- Ca2MoO5 (C2), (100) surface, 8.6 Å film: LAK (remark: doubtful: it includes the strain energy of another functional's geometry) specific surface energy 1.13 J m-2
- NbPtSi (Pnma), substitutional Fe impurity at the Pt site, 1 in 8: r2SCAN lattice constant a 6.446 Å, lattice constant b 3.789 Å, c-axis lattice parameter 7.338 Å, avg. dopant–NN distance (4 neighbors) 2.339 Å, ΔV/V (per-atom volumes) -1.684 %
- CaO10V4 (Pm), substitutional Zr impurity at the vanadium site (site 1 of 4), 1 in 8: BEEF-vdW (remark: doubtful: it includes the strain energy of another functional's geometry) energy of substitution -1.92 eV
- Cd2HgS4Zn (P1), neutral interstitial F, 32-atom cell: HSE06 calculated widest band gap in the vicinity of the Fermi level 1.796 eV, calculated gap between the highest occupied and lowest unoccupied levels 0.000 eV